r2SCAN run on tetragonal CoCr2H5 [I4mm] finished: net moment = 1.0 μB per atom
r2SCAN run on monoclinic ScP5 [P21/m] finished: net moment = 0.0 μB per atom
r2SCAN+U run on orthorhombic manganese(II) fluoride [Aea2] finished: net moment = 0.0 μB per atom
r2SCAN+rVV10 run on Tl2Cu2HfTe4 [C222] finished: net moment = 0.0 μB per atom
PBE run on cubic ArC6 [Im-3m] finished: net moment = 0.0 μB per atom
r2SCAN run on trigonal Ga3CaN3 [P3m1] finished: net moment = 0.0 μB per atom
r2SCAN run on orthorhombic Cr2NaF6 [Pmn21] finished: net moment = 0.8 μB per atom
r2SCAN run on monoclinic RaNa2SiO4 [P21] finished: net moment = 0.0 μB per atom
r2SCAN run on tetragonal Nb3HfGe [I4/mmm] finished: net moment = 0.0 μB per atom
r2SCAN run on orthorhombic BaSi6N8 [Imm2] finished: net moment = 0.0 μB per atom
PBE run on cubic RhRu3Hf2Si2 [Pn-3m] finished: net moment = 0.0 μB per atom
r2SCAN+rVV10 run on tetragonal InAuTe2 [P42/mbc] finished: net moment = 0.0 μB per atom
r2SCAN run on orthorhombic Ba2CO4 [Pnma] finished: net moment = 0.0 μB per atom
r2SCAN run on PbGeO4 [Cmmm] finished: net moment = 0.0 μB per atom
r2SCAN+U run on orthorhombic FeMnLiO3 [C222] finished: net moment = 0.0 μB per atom
r2SCAN+U+rVV10 run on tetragonal Ni3Mg4O8 [I4/mmm] finished: net moment = 0.0 μB per atom
HSE06+D3 run on hexagonal TlCsO2 [P63/mmc] finished: net moment = 0.0 μB per atom
PBE0 run on BaWO4 [P4/nbm] finished: net moment = 0.0 μB per atom
r2SCAN run on tetragonal Pd2NaP2 [I4/mmm] finished: net moment = 0.0 μB per atom
r2SCAN+rVV10 run on NaSr2Sb [Fm-3m] finished: net moment = 0.0 μB per atom
r2SCAN run on hexagonal WRbTe3 [P63/mmc] finished: net moment = 0.2 μB per atom
HSE06 run on defect chalcopyrite cadmium indium telluride finished: net moment = 0.0 μB per atom
r2SCAN+rVV10 run on orthorhombic ThCsICl3F [Pnma] finished: net moment = 0.0 μB per atom
r2SCAN+U run on tetragonal CoSrO2 [I-42d] finished: net moment = 0.0 μB per atom
r2SCAN run on Rh2Ir2Pt2Al7 [R-3m] finished: net moment = 0.0 μB per atom
PBE run on rhombohedral RhNi3La2 [R-3m] finished: net moment = 0.0 μB per atom
r2SCAN+U+rVV10 run on orthorhombic VMn2Br6 [Pnnm] finished: net moment = 0.0 μB per atom
r2SCAN+rVV10 run on monoclinic Zn3Cs2TeS3 [Cc] finished: net moment = 0.0 μB per atom
r2SCAN run on orthorhombic neodymium scandate [Cmcm] (remark: 4f moments left out) finished: net moment = 0.0 μB per atom
r2SCAN+U+rVV10 run on W2Br3Cl3 [Pmmn] finished: net moment = 0.0 μB per atom
r2SCAN run on orthorhombic Co7Hf2 [Fmmm] finished: net moment = 1.1 μB per atom
r2SCAN run on rhombohedral Ga3Co8Mn3Sc10 [R-3m] (remark: the magnetic order is undecided) finished: net moment = 0.0 μB per atom